A Si atom (bonded to 2 O at 1.62 Å and 2 N at 1.74 to 1.77 Å; 2.1 Å into the amorphous SiO2 from the interface) in a stack of SiO₂/Si(110) system with nitrogen incorporation was studied in r²SCAN ΔSCF on HSE06 geometries (remark: atoms' shifts narrowly missed their lab check; one small model of the interface; the frozen core made Si's shifts 12% too large in test molecules; includes this model's interface dipole), where its core-level Si 2p binding-energy shift (relative to the mean line inside the Si) equals 3.23 eV.